Calculated properties

| Compound | Space group | System | Functional | Remark | Result |
|---|---|---|---|---|---|
| TaSn3S8 | P2/m | neutral point defect V_{S} (site 2 of 4), calculated in a cell of 24 atoms | HSEsol | - | density of states within about 0.4 eV of the Fermi level 0.120 states/eV per atom |
| ZrTiAg | P4/nmm | - | DFT (PBEsol) | - | density of states within about 0.4 eV of the Fermi level 0.916 states/eV per atom; shear modulus (Hill average) 43.40 GPa; Young's modulus (Hill average) 116.1 GPa; elastic constant C11 148.4 GPa; elastic constant C12 110.0 GPa; elastic constant C13 91.50 GPa |
| V5Ru6Si | Cmmm | neutral point defect Vac_{V} (next to 8 Ru and 6 V), calculated in a cell of 36 atoms | HISS | - | density of states within about 0.4 eV of the Fermi level 0.501 states/eV per atom |
| MgIrLiZn | F222 | - | r2SCAN meta-GGA | - | density of states within about 0.4 eV of the Fermi level 0.302 states/eV per atom |
| CaRu2C2 | I4/mmm | neutral point defect Ca_{Ru}, calculated in a cell of 25 atoms | mBEEF | - | density of states within about 0.4 eV of the Fermi level 0.347 states/eV per atom |
| TiNbW2N4 | Amm2 | C substituting for N (next to 2 Nb, 1 Ti and 3 W), 1 in 12 | HSE06 hybrid DFT | - | density of states within about 0.4 eV of the Fermi level 0.132 states/eV per atom |
| Cu4Si | I4/m | - | r2SCAN meta-GGA | - | density of states within about 0.4 eV of the Fermi level 0.243 states/eV per atom |
| Mn4AuC2As | P-6m2 | neutral Mn vacancy (site 2 of 2), 32-atom cell | N12 | - | density of states within about 0.4 eV of the Fermi level 0.672 states/eV per atom; spin polarisation near the Fermi level -25.66 %; net spin moment of the cell 30.32 μB; largest spin moment on one atom 2.438 μB |
| HfTi3C2N2 | P4/mmm | neutral point defect Hf_{Ti} (next to 4 C and 2 N), calculated in a cell of 32 atoms | DFT (PBEsol) | - | density of states within about 0.4 eV of the Fermi level 0.296 states/eV per atom |
| TiAl3-type Pd3In | I4/mmm | - | MS0 | doubtful: the average over energy may be far from the value at the Fermi level itself, and can even change the other way | density of states within about 0.4 eV of the Fermi level 0.643 states/eV per atom |
| In2PSb | P3m1 | - | r²SCAN+SOC | - | density of states within about 0.4 eV of the Fermi level 0.047 states/eV per atom |
| Sn3Ge7Si2 | Cm | point defect As_{Ge} (site 3 of 7), substituted fraction x = 1/21 | optB88-vdW | - | density of states within about 0.4 eV of the Fermi level 0.156 states/eV per atom |
| ZrMn4In | F-43m | point defect W_{Zr}, substituted fraction x = 1/4 | r²SCAN+rVV10 | - | density of states within about 0.4 eV of the Fermi level 0.947 states/eV per atom; spin polarisation near the Fermi level -18.57 %; net spin moment of the cell 35.1 μB; largest spin moment on one atom 3.218 μB |
| Y3Cu2Au | P4/mmm | - | HSE06 hybrid DFT | - | density of states within about 0.4 eV of the Fermi level 0.520 states/eV per atom |
| PdAgS4 | P2/c | neutral Pd vacancy, 24-atom cell | TASK | doubtful: the cell's symmetry or starting geometry may have kept it from a lower structure | density of states within about 0.4 eV of the Fermi level 0.480 states/eV per atom |
| delta′-Ti2N | I41/amd | point defect Bi_{Ti}, substituted fraction x = 1/20 | r2SCAN meta-GGA | - | density of states within about 0.4 eV of the Fermi level 0.545 states/eV per atom |
| Y3O | R-3c | - | revTPSS | - | density of states within about 0.4 eV of the Fermi level 1.084 states/eV per atom |
| Ba3Ru2BiO9 | P-3m1 | neutral point defect V_{O} (next to 2 Ru), calculated in a cell of 30 atoms | DFT (PBEsol) | - | density of states within about 0.4 eV of the Fermi level 0.604 states/eV per atom |
| Sr3CaPd2Ni2As8 | Cm | - | DFT (PBEsol) | - | density of states within about 0.4 eV of the Fermi level 0.374 states/eV per atom; energy of mixing from Sr2PdNiAs4 and Ca2PdNiAs4 in the Amm2 structure 5.286 meV/atom |
| Sc8As4S3 | C2/m | W substituting for Sc (next to 2 As and 3 S), 1 in 16 | r2SCAN meta-GGA | - | density of states within about 0.4 eV of the Fermi level 0.419 states/eV per atom |
| Ca5AuSi2 | Fmmm | - | HSE06 hybrid DFT | doubtful: the average over energy may be far from the value at the Fermi level itself, and can even change the other way | density of states within about 0.4 eV of the Fermi level 0.428 states/eV per atom |
| Nb2CuCS2 | P3m1 | - | TM | - | density of states within about 0.4 eV of the Fermi level 0.283 states/eV per atom |
| HfMn4Ga | F-43m | point defect Ge_{Ga}, substituted fraction x = 1/4 | DFT (PBEsol) | doubtful | density of states within about 0.4 eV of the Fermi level 1.207 states/eV per atom; spin polarisation near the Fermi level 14.20 %; net spin moment of the cell 4.545 μB; largest spin moment on one atom 0.771 μB |
| Hf6CN | P312 | - | DFT-LDA | - | density of states within about 0.4 eV of the Fermi level 0.718 states/eV per atom |
| Pt8Zn3 | C2/m | - | r2SCAN meta-GGA | - | density of states within about 0.4 eV of the Fermi level 0.744 states/eV per atom |
| MgAgCu | P4/nmm | - | DFT-LDA | - | density of states within about 0.4 eV of the Fermi level 0.284 states/eV per atom |
| ScPdZn4 | F-43m | - | r²SCAN+SOC | - | density of states within about 0.4 eV of the Fermi level 0.620 states/eV per atom |
| Sr3Mg9Zn2 | Immm | neutral point defect Mg_{Zn}, calculated in a cell of 42 atoms | HSE06 hybrid DFT | - | density of states within about 0.4 eV of the Fermi level 0.491 states/eV per atom |
| TiMo3S5Se3 | Cm | point defect Sb_{Mo} (site 3 of 3), substituted fraction x = 1/6 | rev-vdW-DF2 | - | density of states within about 0.4 eV of the Fermi level 0.319 states/eV per atom |
| Hf4Co7Ge6 | Im-3m | point defect Ni_{Co} (6-fold site), substituted fraction x = 1/14 | HSE06 hybrid DFT | - | density of states within about 0.4 eV of the Fermi level 0.364 states/eV per atom |
| HfTiN2 | P63/mmc | - | HSE06 hybrid DFT | - | density of states within about 0.4 eV of the Fermi level 0.060 states/eV per atom |
| ZrMoN2 | R-3 | point defect Hf_{Zr} (site 2 of 2), substituted fraction x = 1/12 | r2SCAN meta-GGA | - | density of states within about 0.4 eV of the Fermi level 0.303 states/eV per atom |